First-principles data

Sc4SiAsS2 in No. 10, zinc dopant on a silicon site (Zn_Si), substituted fraction x = 1/4 by TM → density of states within about 0.4 eV of the Fermi level 0.352 states/eV per atom
MoWS3Se in No. 26, 2D slab, 2 ML by LDA (remark: doubtful) → electron affinity 4.67 eV
MgCdZnSe3 in Cm, Hg substituting for Zn, 1 in 6 by r2SCAN → lattice constant a 13.93 Å, lattice constant b 4.195 Å, lattice constant c 5.949 Å, mean distance from the doped site to its 4 nearest neighbours 2.665 Å, change in volume per atom 1.443 %
CuCNS in P63mc, B substituting for Cu, 1 in 8 by PBEsol (remark: doubtful: the moment doesn't fit the electron count, so bands are partly filled on this k-mesh) → net spin moment of the cell 0.935 μB, largest spin moment on one atom 0.088 μB
Al2GaAsSb2(100) surface in No. 119, 8.5 Å thick film by HISS → electron affinity 3.93 eV
Pt2FeNi2Si2 in C2/m by r²SCAN+rVV10 → net moment 0.41 μB per atom
HoAu2 in I4/mmm, (100) surface, 3.7 Å film by PBEsol+SOC (remark: doubtful) → density of states within about 0.2 eV of the Fermi level 1.398 states/eV per atom
Ag2SbTe2Se(110) surface in No. 36, 12.4 Å thick film by r²SCAN+rVV10 → work function 5.27 eV
ZnAuAgPd2 in No. 63 by r²SCAN+SOC → volume 15.4 Å³ per atom
GaInSrO4 in No. 74 by SOGGA11 → mean electron mass 0.37 electron masses
Ag3MnF7, (010) film, about 11 Å thick (on the ordered crystal's own axes), with Na for the outermost Ag by r2SCAN → electron affinity 4.38 eV
ScGeTe4 in No. 36, 2D slab, 2 ML by r²SCAN+rVV10 → work function 5.12 eV